First-principles data

- orthorhombic Mg2CoV2O8 (Cmce): r²SCAN+U shifted to the HSE06 gap refractive index in the long-wavelength limit 2.09, optical dielectric constant 4.37, 589 nm refractive index 2.17, long-wavelength refractive-index anisotropy 0.110, birefringence value (Δn) at λ = 589 nm 0.128, ν_d 20
- Al2GeS (I-42d): r²SCAN shifted to the HSE06 gap refractive index in the long-wavelength limit 2.95, optical dielectric constant 8.69, 589 nm refractive index 3.37, long-wavelength refractive-index anisotropy 0.067, birefringence value (Δn) at λ = 589 nm 0.110, direct absorption onset at α = 1 μm⁻¹ 2.34 eV
- orthorhombic MgTlSb (Pnma): r²SCAN+rVV10 shifted to the HSE06 gap refractive index in the long-wavelength limit 4.44, optical dielectric constant 19.7, 589 nm refractive index 5.74, long-wavelength refractive-index anisotropy 0.285, birefringence value (Δn) at λ = 589 nm 0.451, direct absorption onset at α = 1 μm⁻¹ 1.14 eV
- C10H10N12NiO2 (P21/c): r²SCAN+rVV10 shifted to the HSE06 gap refractive index in the long-wavelength limit 1.80, optical dielectric constant 3.25, 589 nm refractive index 1.85, long-wavelength refractive-index anisotropy 0.471, birefringence value (Δn) at λ = 589 nm 0.521, ν_d 25